Calculated properties

At the SCAN level, ZrPt3Se6Te2 (P3m1) shows a density of states N(E) averaged over approximately EF ± 0.4 eV of 0.262 states/eV per atom.
According to HSE06+D3(BJ), TaMo3S7Te (P3m1) has a density of states N(E) averaged over approximately EF ± 0.4 eV of 0.170 states/eV per atom.
According to SOGGA, MnPtTe (R3m, No. 160) (under uniaxial strain of -1.5% in the [11̄00] direction, other dimensions fixed) has a density of states N(E) averaged over approximately EF ± 0.4 eV of 0.305 states/eV per atom and a max. atomic spin moment ms of 4.075 μB.
At the MS-B86bl level, Ni8B3C (P422) (-1.2% biaxial strain in the (110) plane) shows a density of states N(E) averaged over approximately EF ± 0.4 eV of 0.618 states/eV per atom.
At the r2SCAN meta-GGA level, Hf₄Cr₃C₂N₅ (R3m, No. 160) shows a density of states N(E) averaged over approximately EF ± 0.4 eV of 0.316 states/eV per atom, a spin polarisation of the electronic states near the Fermi level of 29.55 % and a max. atomic spin moment ms of 2.859 μB.
At the HSE06 hybrid DFT level, Sn3As2Se6 (P-31m) (on the lattice of Sn3Sb2Se6) shows a density of states N(E) averaged over approximately EF ± 0.4 eV of 0.099 states/eV per atom.
At the r2SCAN meta-GGA level, RhNiPt₂Al₄ (Imm2, No. 44) (-0.8% [010] uniaxial strain) shows a density of states N(E) averaged over approximately EF ± 0.4 eV of 0.402 states/eV per atom, an energy relative to the unstrained structure of 0.097 meV/atom and a uniaxial normal stress (compression negative) of -0.233 GPa.
At the HSE06 hybrid DFT level, TaNb₃As₄Se₄ (C2, No. 5) (at 10 GPa) shows a density of states N(E) averaged over approximately EF ± 0.4 eV of 0.407 states/eV per atom.
At the r2SCAN meta-GGA level, manganic fluoride (C2/c, No. 15) (magnetic configuration: parallel) shows a density of states N(E) averaged over approximately EF ± 0.4 eV of 0.151 states/eV per atom, a spin polarisation of the electronic states near the Fermi level of 100 % and a max. atomic spin moment ms of 3.813 μB. Measurements on MnF3 (monoclinic, C2/c) find an ordered moment of 4 μB (for Mn, neutron diffraction).
According to rVV10, TiVNb₂S₈ (P3̄m1, No. 164) has a density of states N(E) averaged over approximately EF ± 0.4 eV of 0.561 states/eV per atom, a spin polarisation of the electronic states near the Fermi level of 22.45 %, a Hill shear modulus of 28.75 GPa, a polycrystalline Young's modulus (Hill) of 71.35 GPa, a second-order elastic constant C11 of 140.7 GPa and a second-order elastic constant C12 of 33.26 GPa.
According to DFT (PBEsol), Hf₂V₆SiGe₃ (C2, No. 5) (fixed Hf₂Ta₆SiGe₃ cell) has a density of states N(E) averaged over approximately EF ± 0.4 eV of 1.040 states/eV per atom.
According to HSE06 hybrid DFT, Nb₂Sn₃S₂Se₈ (P3m1, No. 156) has a density of states N(E) averaged over approximately EF ± 0.4 eV of 0.197 states/eV per atom.
At the DFT (PBEsol) level, LaCoNiGa₅ (C2/c, No. 15) shows a density of states N(E) averaged over approximately EF ± 0.4 eV of 0.417 states/eV per atom, a highest Γ-point phonon frequency of the simulation cell of 333.8 1/cm and a total-energy difference E − E(ordered Imm2) of -0.909 meV/atom.
At the r2SCAN meta-GGA level, TaNbN₂ (P3̄m1, No. 164) shows a density of states N(E) averaged over approximately EF ± 0.4 eV of 0.268 states/eV per atom.
According to WC, In₄Al₂N₃As₃ (P3m1, No. 156) has a density of states N(E) averaged over approximately EF ± 0.4 eV of 0.118 states/eV per atom.
According to optB88-vdW, LaFeIrSi₂ (F222, No. 22) (atomic ordering with I4̄m2 symmetry) has a density of states N(E) averaged over approximately EF ± 0.4 eV of 0.562 states/eV per atom.
According to r2SCAN+rVV10, Ni₂Pd₂Au₃In₂ (P1̄, No. 2) (P1̄ ordered phase, 57% dissimilar pairs) has a density of states N(E) averaged over approximately EF ± 0.4 eV of 0.494 states/eV per atom.
At the DFT (PBEsol) level, Fe2NiB (I-4) (+4.5% uniaxial strain along [100], other dimensions held) shows a density of states N(E) averaged over approximately EF ± 0.4 eV of 0.913 states/eV per atom, a spin polarisation of the electronic states near the Fermi level of -27.66 %, a max. atomic spin moment ms of 2.111 μB, an energy relative to the unstrained structure of 16.73 meV/atom and a uniaxial normal stress (compression negative) of 12.46 GPa.
At the r2SCAN+D3(BJ)-ATM level, LaCu3O4 (Pm-3n) shows a density of states N(E) averaged over approximately EF ± 0.4 eV of 0.403 states/eV per atom.
At the BEEF-vdW level, Ag₁₀Au₂In₃Bi (Pmmm, No. 47) shows a density of states N(E) averaged over approximately EF ± 0.4 eV of 0.322 states/eV per atom.
According to DFT (PBEsol), SrCaNb₂O₆ (Pmn2₁, No. 31) (under uniaxial strain of +2.25% in the [010] direction, other dimensions fixed) has a density of states N(E) averaged over approximately EF ± 0.4 eV of 0.304 states/eV per atom, an energy relative to the unstrained structure of 4.694 meV/atom and a uniaxial normal stress (compression negative) of 5.572 GPa.
At the SOGGA11 level, L12 Ni3Ge (Pm-3m) shows a density of states N(E) averaged over approximately EF ± 0.4 eV of 0.717 states/eV per atom.
According to r2SCAN meta-GGA, LiAgCu₄Ga₂S₈ (Amm2, No. 38) (+2% (010) biaxial strain) has a density of states N(E) averaged over approximately EF ± 0.4 eV of 0.647 states/eV per atom, an energy relative to the unstrained structure of 4.033 meV/atom and an average of the two in-plane principal stresses (tension taken as positive) of 1.761 GPa.
According to WC, Ni₂Cu₄Al₉ (P3̄m1, No. 164) (at 20 GPa) has a density of states N(E) averaged over approximately EF ± 0.4 eV of 0.208 states/eV per atom.
According to r2SCAN meta-GGA, Pt2Al (Pmma) (+1.5% biaxial strain in the (001) plane) has a density of states N(E) averaged over approximately EF ± 0.4 eV of 0.250 states/eV per atom, an energy relative to the unstrained structure of 7.626 meV/atom and an average of the two in-plane principal stresses (tension taken as positive) of 5.394 GPa.
According to WC, Fe4PdPtB4 (P4/m) (spins alternating (001) planes) has a density of states N(E) averaged over approximately EF ± 0.4 eV of 0.878 states/eV per atom and a max. atomic spin moment ms of 1.863 μB.
At the r2SCAN meta-GGA level, Ti3Ni4Ge4 (Immm) (at 9 GPa) (remark: doubtful: the average over energy may be far from the value at the Fermi level itself, and can even change the other way) shows a density of states N(E) averaged over approximately EF ± 0.4 eV of 0.512 states/eV per atom.
According to DFT (PBEsol), CrPt₁₂Zn₃ (P4/mmm, No. 123) (-1% (001) biaxial strain) has a density of states N(E) averaged over approximately EF ± 0.4 eV of 0.802 states/eV per atom, a spin polarisation of the electronic states near the Fermi level of 16.52 %, a max. atomic spin moment ms of 2.146 μB, an energy relative to the unstrained structure of 2.809 meV/atom and an average of the two in-plane principal stresses (tension taken as positive) of -3.221 GPa.
At the r2SCAN meta-GGA level, MnFe₁₁Pt₄Pd₂Ni₂ (I4mm, No. 107) shows a density of states N(E) averaged over approximately EF ± 0.4 eV of 0.632 states/eV per atom, a spin polarisation of the electronic states near the Fermi level of -56.70 % and a max. atomic spin moment ms of 3.689 μB.
According to GAM, NbPt₃ (P2₁/m, No. 11) has a density of states N(E) averaged over approximately EF ± 0.4 eV of 0.528 states/eV per atom.
According to r2SCAN meta-GGA, Mn₂Co₃Si (P6₃/mmc, No. 194) has a density of states N(E) averaged over approximately EF ± 0.4 eV of 0.683 states/eV per atom, a spin polarisation of the electronic states near the Fermi level of -49.87 %, a Hill shear modulus of 84.99 GPa, a polycrystalline Young's modulus (Hill) of 218.0 GPa, a second-order elastic constant C11 of 305.2 GPa and a second-order elastic constant C12 of 117.1 GPa.
According to HSE06 hybrid DFT, Ti₂MnPt₂CoAl₂ (C222, No. 21) (atomic ordering with P4̄m2 symmetry) has a density of states N(E) averaged over approximately EF ± 0.4 eV of 0.089 states/eV per atom, a spin polarisation of the electronic states near the Fermi level of 65.21 % and a max. atomic spin moment ms of 1.834 μB.